Computed values

Q: What does GGA-PBE give for monoclinic Cs₂LiSbS₄ in C2, no. 5?
A: The magnetic moment is 0.0 μB/atom.

Q: What does r2SCAN+rVV10 give for trigonal Eu₆N₃Br₂F in P3̄m1, no. 164 (remark: the magnetic order is undecided)?
A: The magnetic moment is 1.2 μB/atom.